1. SnHfGe2 (R3m): LAK E<sub>form</sub> 0.24 eV/atom